Computed values

## Ba2AgAuIn (space group Pmmm)
PET-MAD-S 1.6 (machine-learned potential) results
formation energy: -0.6 eV/atom

## hexagonal BaMgNH (space group P6_3mc)
PET-MAD-S 1.6 (machine-learned potential) results
bulk modulus: 51 GPa

## rhombohedral LaRu12B6 (space group R-3m)
optB88-vdW results
calculated band gap: 0.0 eV

## tetragonal SrAg6As2 (space group P4/mmm), at 3 GPa
r²SCAN results
volume: 19 Å³/atom